Relaxed structures from a DFT study of a Ge vacancy near the interface of pseudomorphic Si0.5Ge0.5 on Si(001)

They can include metastable forms and reference structures, such as a clean host or a free molecule. Learned potentials proposed many of the starting structures, and made any amorphous part.

A periodic cell (Ge59Si180), relaxed in r2SCAN:
239
Lattice="12.174 0 0 0 12.174 0 0 0 33.1968" pbc="T T T"
Ge 7.91 0.603 0.71
Si 11.578 1.835 0.689
Si 3.042 3.028 0.729
Si 6.682 4.259 0.684
Ge 10.34 5.472 0.688
Ge 1.829 6.675 0.729
Si 5.467 7.964 0.701
Ge 9.115 9.166 0.715
Ge 0.622 10.321 0.713
Si 4.268 11.577 0.738
Ge 0.012 0.039 2.114
Si 3.655 1.224 2.112
Ge 7.252 2.453 2.138
Ge 10.992 3.639 2.133
Si 2.407 4.813 2.114
Ge 6.083 6.102 2.058
Ge 9.77 7.32 2.144
Si 1.224 8.505 2.133
Si 4.892 9.763 2.105
Si 8.49 10.967 2.139
Si 1.851 0.654 3.494
Si 5.439 1.788 3.537
Si 0.631 4.275 3.545
Ge 4.238 5.446 3.483
Si 11.626 7.886 3.523
Ge 3.055 9.153 3.515
Si 6.688 10.365 3.514
Ge 10.324 11.563 3.53
Ge 9.124 3.045 3.561
Ge 7.888 6.729 3.552
Si 0.035 6.096 4.908
Si 3.666 7.274 4.863
Si 7.278 8.576 4.913
Ge 10.994 9.696 4.924
Si 2.442 11.046 4.86
Si 6.065 12.155 4.912
Ge 9.72 1.202 5.028
Ge 1.221 2.442 4.965
Ge 4.862 3.615 4.966
Ge 8.498 4.887 5.002
Si 7.817 0.613 6.347
Ge 1.88 6.701 6.316
Ge 5.439 7.938 6.288
Ge 9.118 9.092 6.342
Ge 0.677 10.399 6.325
Si 4.228 11.57 6.267
Si 11.585 1.797 6.403
Si 3.036 3.061 6.396
Si 6.674 4.248 6.385
Ge 10.421 5.488 6.37
Si 7.24 2.427 7.732
Si 11.01 3.62 7.74
Ge 4.398 9.652 7.707
Ge 8.399 10.942 7.743
Ge 3.623 1.181 7.752
Si 2.498 4.894 7.76
Ge 6.104 6.12 7.768
Si 9.863 7.331 7.774
Ge 1.675 8.685 7.759
Si 12.158 12.153 7.793
Si 5.43 1.925 9.148
Ge 9.128 3.018 9.081
Si 7.995 6.75 9.121
Ge 6.426 10.313 9.12
Si 10.309 11.496 9.134
Si 1.861 0.379 9.186
Ge 0.682 4.177 9.162
Si 4.206 5.678 9.184
Ge 11.797 7.957 9.15
Ge 9.729 1.162 10.536
Si 4.793 3.765 10.52
Ge 8.522 4.892 10.503
Si 10.951 9.723 10.541
Si 2.521 10.627 10.532
Ge 6.047 0.079 10.561
Si 1.308 2.285 10.554
Si 0.1 6.058 10.555
Ge 3.516 7.66 10.565
Ge 7.269 8.524 10.555
Ge 11.612 1.779 11.947
Si 3.053 3.044 11.939
Ge 6.659 4.244 11.933
Ge 10.393 5.506 11.914
Si 9.122 9.181 11.925
Ge 0.616 10.336 11.936
Si 7.913 0.606 11.978
Si 1.852 6.66 11.978
Si 5.447 7.905 11.964
Ge 4.192 11.564 11.956
Si 3.639 1.252 13.341
Si 7.323 2.424 13.342
Ge 9.682 7.34 13.342
Si 8.566 10.979 13.335
Ge 10.971 3.652 13.371
Si 2.443 4.845 13.356
Ge 6.035 6.085 13.396
Ge 1.18 8.463 13.374
Ge 4.922 9.737 13.374
Si 0.005 12.144 13.377
Ge 1.83 0.621 14.742
Si 9.103 3.062 14.738
Si 0.635 4.276 14.741
Si 10.364 11.552 14.737
Ge 5.484 1.822 14.754
Si 4.213 5.442 14.791
Si 7.895 6.667 14.767
Ge 11.508 7.94 14.819
Ge 3.061 9.075 14.783
Ge 6.764 10.383 14.786
Ge 9.728 1.223 16.133
Si 8.512 4.859 16.138
Si 6.094 0.011 16.191
Ge 1.217 2.474 16.183
Si 4.867 3.659 16.165
Ge 0 6.059 16.188
Si 3.652 7.248 16.188
Ge 7.326 8.488 16.192
Si 10.931 9.789 16.189
Ge 2.445 10.948 16.193
Si 6.696 4.263 17.521
Si 10.311 5.449 17.549
Si 7.9 0.609 17.555
Si 11.55 1.834 17.561
Si 3.078 3.054 17.562
Si 1.841 6.693 17.572
Si 5.457 7.889 17.556
Si 9.153 9.141 17.577
Si 0.58 10.355 17.561
Si 4.292 11.57 17.565
Si 12.165 0.009 18.919
Si 3.662 1.22 18.918
Si 7.302 2.444 18.904
Si 10.938 3.647 18.925
Si 2.445 4.867 18.928
Si 6.091 6.076 18.911
Si 9.749 7.295 18.912
Si 1.21 8.525 18.913
Si 4.87 9.729 18.914
Si 8.513 10.961 18.923
Si 1.826 0.613 20.272
Si 5.484 1.832 20.279
Si 9.118 3.041 20.285
Si 0.605 4.258 20.273
Si 4.269 5.476 20.285
Si 7.916 6.696 20.271
Si 11.569 7.902 20.279
Si 3.038 9.136 20.273
Si 6.692 10.341 20.28
Si 10.341 11.571 20.281
Si 6.085 0 21.636
Si 9.731 1.217 21.646
Si 1.214 2.435 21.637
Si 4.872 3.652 21.647
Si 8.52 4.873 21.64
Si 0.004 6.081 21.642
Si 3.653 7.308 21.634
Si 7.306 8.518 21.639
Si 10.953 9.736 21.633
Si 2.431 10.961 21.636
Si 7.908 0.605 23.004
Si 11.562 1.827 23
Si 3.04 3.045 22.999
Si 6.697 4.263 23.005
Si 10.349 5.477 23
Si 1.83 6.696 22.999
Si 5.478 7.914 22.998
Si 9.131 9.128 23
Si 0.604 10.349 22.995
Si 4.258 11.569 22.997
Si 12.17 0 24.36
Si 3.649 1.219 24.359
Si 7.304 2.434 24.363
Si 10.956 3.653 24.363
Si 2.435 4.871 24.361
Si 6.085 6.09 24.364
Si 9.74 7.304 24.362
Si 1.215 8.524 24.358
Si 4.868 9.742 24.357
Si 8.52 10.953 24.362
Si 1.823 0.612 25.719
Si 5.476 1.827 25.72
Si 9.131 3.042 25.724
Si 0.608 4.266 25.723
Si 4.26 5.478 25.723
Si 7.914 6.696 25.723
Si 11.565 7.916 25.723
Si 3.042 9.133 25.717
Si 6.692 10.346 25.721
Si 10.345 11.565 25.723
Si 6.083 0 27.08
Si 9.739 1.217 27.087
Si 1.218 2.44 27.081
Si 4.87 3.652 27.083
Si 8.521 4.868 27.084
Si -0.001 6.091 27.086
Si 3.648 7.306 27.079
Si 7.302 8.522 27.083
Si 10.954 9.741 27.086
Si 2.433 10.96 27.078
Si 7.907 0.609 28.442
Si 11.569 1.828 28.443
Si 3.044 3.048 28.445
Si 6.694 4.258 28.446
Si 10.346 5.479 28.445
Si 1.826 6.702 28.447
Si 5.474 7.91 28.439
Si 9.125 9.134 28.448
Si 0.61 10.353 28.441
Si 4.257 11.568 28.44
Si 0.009 0.004 29.805
Si 3.649 1.22 29.804
Si 7.297 2.43 29.808
Si 10.96 3.653 29.805
Si 2.439 4.877 29.806
Si 6.081 6.085 29.803
Si 9.73 7.304 29.806
Si 1.218 8.532 29.806
Si 4.867 9.738 29.795
Si 8.518 10.964 29.809
Si 1.833 0.608 31.177
Si 5.466 1.829 31.174
Si 9.13 3.039 31.158
Si 0.617 4.259 31.164
Si 4.262 5.483 31.177
Si 7.9 6.697 31.168
Si 11.559 7.92 31.155
Si 3.048 9.136 31.167
Si 6.684 10.352 31.16
Si 10.353 11.577 31.159
Si 9.762 1.23 32.526
Si 1.23 2.438 32.538
Si 4.851 3.652 32.543
Si 8.489 4.853 32.512
Si 0.001 6.093 32.5
Si 3.668 7.319 32.532
Si 7.278 8.526 32.521
Si 10.955 9.749 32.507
Si 2.471 10.962 32.539
Si 6.059 12.168 32.526

A periodic cell (Ge59Si180, charge +1, net moment 1 μB), relaxed in r2SCAN:
239
Lattice="12.174 0 0 0 12.174 0 0 0 33.1968" pbc="T T T"
Ge 7.913 0.6 0.716
Si 11.582 1.836 0.695
Si 3.043 3.029 0.737
Si 6.678 4.26 0.69
Ge 10.339 5.475 0.692
Ge 1.829 6.678 0.73
Si 5.466 7.966 0.704
Ge 9.116 9.168 0.719
Ge 0.624 10.32 0.715
Si 4.268 11.577 0.741
Ge 0.015 0.035 2.119
Si 3.653 1.22 2.119
Ge 7.248 2.451 2.14
Ge 10.995 3.644 2.136
Si 2.408 4.819 2.12
Ge 6.081 6.107 2.063
Si 1.225 8.506 2.136
Si 4.891 9.764 2.11
Si 8.49 10.964 2.149
Ge 9.77 7.324 2.152
Si 1.851 0.647 3.505
Si 5.436 1.785 3.543
Ge 4.238 5.454 3.492
Si 11.63 7.887 3.532
Ge 3.055 9.154 3.521
Si 6.683 10.366 3.524
Ge 10.329 11.561 3.539
Ge 9.124 3.046 3.554
Si 0.635 4.281 3.552
Ge 7.885 6.733 3.558
Si 0.037 6.101 4.921
Si 3.663 7.284 4.879
Si 7.274 8.58 4.925
Ge 11.001 9.694 4.937
Si 2.442 11.038 4.877
Si 6.062 12.154 4.924
Ge 9.716 1.206 5.022
Ge 1.218 2.441 4.963
Ge 4.863 3.62 4.964
Ge 8.5 4.886 4.996
Si 7.819 0.616 6.346
Ge 1.884 6.708 6.338
Ge 5.435 7.934 6.309
Ge 9.119 9.093 6.346
Si 4.222 11.572 6.287
Si 11.577 1.807 6.395
Si 3.035 3.064 6.384
Si 6.681 4.242 6.377
Ge 10.417 5.489 6.367
Ge 0.684 10.4 6.353
Ge 3.623 1.197 7.749
Si 7.244 2.427 7.73
Si 11.004 3.625 7.737
Ge 4.427 9.663 7.747
Ge 8.412 10.95 7.739
Si 2.494 4.884 7.758
Ge 6.113 6.106 7.765
Si 9.851 7.327 7.771
Ge 1.659 8.68 7.815
Si 12.146 12.172 7.788
Si 5.44 1.91 9.143
Ge 9.128 3.019 9.08
Si 7.994 6.743 9.122
Ge 6.456 10.317 9.127
Si 10.309 11.507 9.136
Si 1.836 0.451 9.171
Ge 0.671 4.194 9.157
Si 4.229 5.613 9.172
Ge 11.767 7.955 9.158
Ge 9.726 1.169 10.537
Si 4.807 3.731 10.524
Ge 8.521 4.888 10.504
Ge 3.547 7.555 10.533
Si 10.94 9.732 10.538
Si 2.484 10.732 10.493
Ge 6.059 0.076 10.561
Si 1.29 2.325 10.559
Si 0.083 6.063 10.554
Ge 7.28 8.52 10.551
Ge 11.606 1.785 11.947
Si 3.052 3.046 11.936
Ge 6.663 4.24 11.934
Ge 10.385 5.503 11.918
Si 5.452 7.906 11.945
Si 9.122 9.182 11.928
Ge 0.613 10.34 11.917
Ge 4.192 11.567 11.935
Si 7.917 0.61 11.98
Si 1.844 6.657 11.962
Si 3.634 1.251 13.334
Si 7.324 2.424 13.346
Ge 9.682 7.342 13.341
Si 8.562 10.979 13.334
Ge 10.966 3.654 13.376
Si 2.444 4.847 13.351
Ge 6.034 6.085 13.387
Ge 1.191 8.472 13.354
Ge 4.907 9.734 13.354
Si 0.002 12.149 13.371
Ge 1.829 0.615 14.735
Ge 5.482 1.82 14.748
Si 9.101 3.061 14.743
Si 0.635 4.276 14.737
Si 10.363 11.55 14.733
Si 4.213 5.447 14.784
Si 7.895 6.67 14.764
Ge 11.518 7.941 14.806
Ge 3.059 9.076 14.778
Ge 6.753 10.381 14.772
Ge 9.728 1.221 16.133
Si 8.509 4.861 16.136
Si 6.089 0.008 16.185
Ge 1.218 2.472 16.179
Si 4.864 3.66 16.159
Ge 0.001 6.061 16.183
Si 3.65 7.25 16.186
Ge 7.32 8.49 16.185
Si 10.933 9.787 16.182
Ge 2.443 10.948 16.192
Si 6.693 4.262 17.518
Si 10.311 5.452 17.544
Si 7.897 0.605 17.551
Si 11.551 1.833 17.558
Si 3.078 3.053 17.558
Si 1.841 6.693 17.57
Si 5.454 7.89 17.555
Si 9.151 9.14 17.569
Si 0.578 10.354 17.559
Si 4.29 11.569 17.563
Si 12.165 0.009 18.917
Si 3.662 1.22 18.917
Si 7.299 2.442 18.901
Si 10.937 3.648 18.921
Si 2.442 4.867 18.925
Si 6.088 6.075 18.909
Si 9.746 7.296 18.908
Si 1.208 8.524 18.912
Si 4.868 9.729 18.913
Si 8.512 10.959 18.919
Si 1.826 0.613 20.271
Si 5.483 1.832 20.278
Si 9.117 3.041 20.281
Si 0.603 4.257 20.271
Si 4.267 5.474 20.284
Si 7.914 6.694 20.269
Si 11.566 7.901 20.277
Si 3.037 9.136 20.272
Si 6.692 10.34 20.279
Si 10.34 11.57 20.279
Si 6.085 -0.001 21.635
Si 9.73 1.217 21.644
Si 1.213 2.435 21.636
Si 4.871 3.652 21.646
Si 8.518 4.872 21.638
Si 0.002 6.082 21.641
Si 3.651 7.308 21.634
Si 7.304 8.517 21.638
Si 10.952 9.736 21.632
Si 2.43 10.96 21.636
Si 7.907 0.605 23.003
Si 11.561 1.827 22.999
Si 3.039 3.044 22.999
Si 6.696 4.263 23.005
Si 10.347 5.477 22.999
Si 1.828 6.696 22.999
Si 5.477 7.914 22.998
Si 9.13 9.128 22.998
Si 0.603 10.349 22.995
Si 4.258 11.568 22.996
Si 12.169 0 24.36
Si 3.648 1.219 24.359
Si 7.303 2.434 24.363
Si 10.955 3.653 24.363
Si 2.434 4.871 24.361
Si 6.085 6.09 24.364
Si 9.739 7.304 24.362
Si 1.214 8.524 24.358
Si 4.867 9.742 24.357
Si 8.519 10.954 24.362
Si 1.823 0.612 25.719
Si 5.475 1.827 25.72
Si 9.13 3.042 25.724
Si 0.607 4.266 25.723
Si 4.259 5.478 25.723
Si 7.913 6.696 25.724
Si 11.564 7.916 25.723
Si 3.041 9.133 25.717
Si 6.692 10.346 25.721
Si 10.344 11.565 25.724
Si 6.083 0.001 27.08
Si 9.738 1.218 27.087
Si 1.218 2.44 27.082
Si 4.869 3.652 27.084
Si 8.521 4.868 27.085
Si 12.173 6.092 27.087
Si 3.648 7.307 27.08
Si 7.302 8.523 27.084
Si 10.953 9.741 27.087
Si 2.433 10.96 27.078
Si 7.908 0.61 28.444
Si 11.569 1.829 28.445
Si 3.044 3.048 28.445
Si 6.695 4.258 28.447
Si 10.346 5.479 28.446
Si 1.826 6.703 28.447
Si 5.474 7.91 28.44
Si 9.125 9.134 28.449
Si 0.61 10.354 28.442
Si 4.258 11.568 28.441
Si 0.01 0.006 29.807
Si 3.65 1.22 29.806
Si 7.297 2.431 29.811
Si 10.96 3.653 29.807
Si 2.438 4.877 29.808
Si 6.08 6.085 29.805
Si 9.729 7.304 29.808
Si 1.218 8.533 29.806
Si 4.867 9.738 29.796
Si 8.518 10.965 29.811
Si 1.835 0.609 31.179
Si 5.468 1.829 31.177
Si 9.131 3.04 31.163
Si 0.617 4.259 31.166
Si 4.261 5.483 31.178
Si 7.899 6.697 31.17
Si 11.559 7.921 31.156
Si 3.049 9.136 31.168
Si 6.685 10.353 31.162
Si 10.355 11.579 31.162
Si 9.764 1.231 32.532
Si 1.232 2.439 32.542
Si 4.848 3.652 32.547
Si 8.487 4.854 32.517
Si 0.001 6.094 32.502
Si 3.668 7.321 32.533
Si 7.278 8.527 32.524
Si 10.955 9.75 32.509
Si 2.472 10.963 32.54
Si 6.06 12.168 32.53

A periodic cell (Ge59Si180, charge +2), relaxed in r2SCAN:
239
Lattice="12.174 0 0 0 12.174 0 0 0 33.1968" pbc="T T T"
Ge 7.917 0.592 0.72
Si 11.587 1.831 0.7
Si 3.043 3.024 0.744
Si 6.676 4.255 0.694
Ge 10.34 5.474 0.694
Ge 1.83 6.674 0.731
Si 5.467 7.963 0.704
Ge 9.118 9.163 0.722
Ge 0.626 10.315 0.715
Si 4.27 11.571 0.743
Ge 0.018 0.025 2.124
Si 3.652 1.21 2.126
Ge 7.246 2.442 2.141
Ge 10.999 3.643 2.137
Si 2.41 4.818 2.124
Ge 6.08 6.106 2.067
Si 1.228 8.502 2.139
Si 4.892 9.76 2.112
Ge 9.774 7.323 2.158
Si 8.494 10.956 2.157
Si 1.851 0.633 3.515
Si 5.433 1.778 3.548
Ge 9.126 3.042 3.547
Ge 4.238 5.457 3.498
Si 11.637 7.883 3.539
Ge 3.057 9.149 3.524
Si 6.681 10.361 3.53
Ge 10.337 11.553 3.548
Si 0.639 4.281 3.557
Ge 7.885 6.732 3.561
Si 0.042 6.1 4.932
Si 3.661 7.287 4.893
Si 7.276 8.578 4.931
Si 2.446 11.02 4.895
Si 6.062 12.146 4.934
Ge 9.716 1.204 5.016
Ge 1.216 2.433 4.959
Ge 4.866 3.618 4.961
Ge 8.504 4.879 4.988
Ge 11.014 9.685 4.953
Si 7.822 0.616 6.345
Ge 5.435 7.929 6.322
Ge 9.121 9.092 6.348
Si 4.219 11.568 6.304
Si 11.572 1.81 6.387
Si 3.034 3.059 6.371
Si 6.689 4.233 6.368
Ge 10.415 5.485 6.364
Ge 1.888 6.714 6.359
Ge 0.695 10.39 6.387
Ge 3.625 1.205 7.748
Si 7.249 2.423 7.728
Si 11.001 3.623 7.735
Ge 8.432 10.957 7.732
Si 12.141 0.007 7.787
Si 2.49 4.867 7.751
Ge 6.123 6.089 7.756
Si 9.839 7.318 7.766
Ge 4.478 9.672 7.784
Ge 1.651 8.662 7.887
Si 5.449 1.899 9.139
Ge 9.128 3.02 9.079
Si 4.248 5.553 9.15
Si 7.991 6.736 9.122
Ge 6.494 10.328 9.136
Si 10.313 11.517 9.139
Si 1.817 0.509 9.16
Ge 0.661 4.208 9.152
Ge 11.732 7.95 9.167
Ge 9.725 1.175 10.539
Si 4.819 3.699 10.531
Ge 8.521 4.885 10.503
Ge 3.574 7.449 10.504
Ge 7.295 8.518 10.548
Si 10.931 9.738 10.538
Si 2.457 10.809 10.462
Ge 6.071 0.076 10.564
Si 1.276 2.357 10.563
Si 0.064 6.065 10.552
Ge 11.601 1.794 11.949
Si 3.049 3.05 11.934
Ge 6.667 4.242 11.934
Ge 10.376 5.502 11.923
Si 1.831 6.662 11.946
Si 5.45 7.921 11.921
Si 9.122 9.187 11.935
Ge 0.611 10.347 11.9
Ge 4.189 11.571 11.915
Si 7.919 0.619 11.985
Si 3.63 1.252 13.328
Si 2.446 4.854 13.343
Ge 9.684 7.346 13.342
Ge 1.198 8.482 13.34
Ge 4.894 9.736 13.341
Si 8.557 10.984 13.335
Si 7.324 2.428 13.351
Ge 10.96 3.657 13.381
Ge 6.029 6.091 13.373
Si -0.001 12.154 13.365
Ge 1.827 0.615 14.729
Ge 5.478 1.823 14.743
Si 9.098 3.066 14.748
Si 0.635 4.284 14.73
Si 10.36 11.554 14.73
Si 4.211 5.458 14.777
Si 7.89 6.68 14.757
Ge 11.524 7.947 14.798
Ge 3.056 9.081 14.775
Ge 6.742 10.384 14.763
Ge 9.727 1.223 16.134
Si 8.503 4.869 16.133
Si 6.084 0.01 16.18
Ge 1.219 2.477 16.173
Si 4.861 3.666 16.152
Ge 0.001 6.067 16.179
Si 3.648 7.256 16.184
Ge 7.313 8.496 16.181
Si 10.933 9.791 16.177
Ge 2.441 10.952 16.192
Si 7.894 0.607 17.547
Si 6.69 4.266 17.515
Si 10.308 5.461 17.539
Si 11.551 1.838 17.555
Si 3.077 3.059 17.554
Si 1.84 6.697 17.569
Si 5.451 7.895 17.554
Si 9.149 9.145 17.563
Si 0.576 10.357 17.557
Si 4.288 11.573 17.562
Si 12.164 0.014 18.915
Si 3.661 1.224 18.915
Si 7.296 2.445 18.897
Si 10.934 3.655 18.916
Si 2.44 4.871 18.924
Si 6.084 6.078 18.908
Si 9.742 7.302 18.905
Si 1.206 8.529 18.911
Si 4.866 9.733 18.913
Si 8.511 10.962 18.915
Si 1.825 0.616 20.27
Si 5.482 1.835 20.277
Si 9.115 3.044 20.277
Si 0.601 4.261 20.269
Si 4.265 5.477 20.283
Si 7.912 6.697 20.266
Si 11.564 7.905 20.276
Si 3.035 9.139 20.272
Si 6.691 10.343 20.277
Si 10.339 11.574 20.276
Si 6.084 0.002 21.634
Si 9.728 1.221 21.642
Si 1.21 2.438 21.635
Si 4.87 3.655 21.646
Si 8.516 4.875 21.637
Si 0 6.085 21.64
Si 3.649 7.311 21.634
Si 7.302 8.519 21.637
Si 10.95 9.74 21.63
Si 2.429 10.964 21.635
Si 7.907 0.607 23.002
Si 11.56 1.828 22.998
Si 3.038 3.046 22.998
Si 6.696 4.265 23.004
Si 10.346 5.478 22.998
Si 1.827 6.697 22.998
Si 5.476 7.915 22.998
Si 9.129 9.129 22.997
Si 0.603 10.35 22.994
Si 4.258 11.57 22.996
Si 12.167 0.002 24.36
Si 3.647 1.22 24.358
Si 7.303 2.436 24.362
Si 10.954 3.654 24.362
Si 2.433 4.872 24.361
Si 6.084 6.091 24.364
Si 9.738 7.306 24.361
Si 1.213 8.525 24.357
Si 4.866 9.743 24.357
Si 8.518 10.955 24.361
Si 1.823 0.611 25.719
Si 5.475 1.827 25.72
Si 9.13 3.041 25.724
Si 0.607 4.265 25.723
Si 4.259 5.478 25.723
Si 7.914 6.696 25.724
Si 11.564 7.915 25.723
Si 3.041 9.132 25.717
Si 6.692 10.346 25.721
Si 10.344 11.564 25.723
Si 6.084 0.001 27.08
Si 9.738 1.217 27.087
Si 1.218 2.439 27.083
Si 4.869 3.652 27.084
Si 8.52 4.868 27.085
Si 12.172 6.091 27.087
Si 3.647 7.306 27.08
Si 7.302 8.522 27.085
Si 10.953 9.741 27.087
Si 2.433 10.96 27.078
Si 7.908 0.608 28.444
Si 11.569 1.826 28.445
Si 3.045 3.046 28.446
Si 6.696 4.256 28.448
Si 10.347 5.477 28.447
Si 1.826 6.7 28.447
Si 5.475 7.908 28.44
Si 9.126 9.132 28.45
Si 0.611 10.352 28.442
Si 4.259 11.566 28.441
Si 0.011 0.004 29.808
Si 3.652 1.218 29.807
Si 7.298 2.429 29.813
Si 10.96 3.651 29.809
Si 2.438 4.874 29.808
Si 6.08 6.083 29.806
Si 9.729 7.301 29.809
Si 1.218 8.531 29.807
Si 4.868 9.736 29.796
Si 8.52 10.964 29.812
Si 1.837 0.606 31.18
Si 5.47 1.825 31.18
Si 9.132 3.036 31.166
Si 0.618 4.255 31.168
Si 4.261 5.479 31.18
Si 7.9 6.693 31.172
Si 11.56 7.917 31.157
Si 3.05 9.133 31.168
Si 6.687 10.349 31.163
Si 10.357 11.576 31.164
Si 9.767 1.227 32.537
Si 1.235 2.435 32.545
Si 8.486 4.85 32.522
Si 0.003 6.091 32.503
Si 3.669 7.317 32.534
Si 7.279 8.523 32.525
Si 10.957 9.746 32.511
Si 2.474 10.959 32.54
Si 6.062 12.163 32.533
Si 4.847 3.648 32.551
